Simulation summary

- monoclinic HfO2 in P21/c, interstitial H next to interstitial N, charge +1, spin 1/2, about C1 symmetry: PBEsol on HSE06 geometries (remark: this charge is never the stable one) net spin on all the H atoms 0.04 electrons, net spin on all the Hf atoms 0.01 electrons, net spin on all the N atoms 0.55 electrons, net spin on all the O atoms 0.40 electrons